{"compound": "ScZr2Zn3", "space_group": "P4/mmm", "method": "r2SCAN+SOC", "electronic density of states near the Fermi level (within about 0.4 eV) [states/eV per atom]": 0.672}
{"compound": "Rh3MnTi4", "space_group": "No. 123", "system": "(110) face, d_slab = 8.4 Å", "method": "r2SCAN+rVV10", "electronic density of states near the Fermi level (within about 0.2 eV) [states/eV per atom]": 0.751}